DFT results

Crystal & Case & Theory & Remark & Quadrupole coupling C_Q of ¹⁷O [MHz] \\
\hline
melt-quenched amorphous InGaZnO4 (quench rate 3 K/ps) & O atom (bonded to 2 In and 2 Zn at 2.09 to 2.13 Å), undefected host, quenched structure no. 8 & LAK on r2SCAN geometries & such values missed their lab check; a learned potential made the glass & 3.52 \\